Calculated properties

Formula & System & Theory & Remark & Vacuum work function [eV] \\
\hline
YZrCl2 & sheet & GGA-PBE & doubtful & 4.89 \\
TiSe2 & sheet, +0.5% biaxial strain in its plane & GGA-PBE & - & 5.35 \\
WNbTe4 & two-dimensional (2D) nanosheet, +1% biaxial strain in its plane & r2SCAN meta-GGA & - & 5.04 \\
WS2 & sheet & GGA-PBEsol & - & 4.88 \\